Computed values

the reaction MoI4* + SiI3* → MoI3* + SiI4* on Si-terminated hexagonal MoSi2(10-11) by rev-vdW-DF2 (remark: this method missed its lab check; the surface itself rearranges; an adsorbate has partly split) -> activation energy relative to the separately adsorbed reactants 1.80 eV
α-cristobalite SiO₂(101) with a single-silanol density of 4.9 nm⁻², band of the O-H stretch of weakly hydrogen-bonded OH bonded to Si (one mode per cell) at the reacting site after the step O-Hf(OMe)3* + H2S → O-Hf(OMe)2(SH)* + MeOH (earlier: Hf(OMe)4 monomer binds at O-H and loses OMe as MeOH), cell covering 1.6 square nanometres by r²SCAN+rVV10 (remark: the product may have lower forms) -> average length of the stretching bonds 0.969 Å, longitudinal Cartesian force constant between the bonded atoms 45.8 eV/Å², d(H···S) 2.47 Å